compound  space group  case  theory  remark  ionization energy [eV]
2H-WTe2  -  two-dimensional (2D) nanosheet, thickness 1 layer  rVV10  -  4.82
In2TeSe  R3m  two-dimensional (2D) nanosheet, thickness 1 layer  r²SCAN+D3(BJ)  doubtful  5.61
InGa2Al3Sb6  C2  (100) surface, 13.3 Å film  DFT-PBE  -  4.69
(11-20)-oriented MgS2 surface  R-3m  film thickness 4.0 Å  DFT-r2SCAN  -  5.91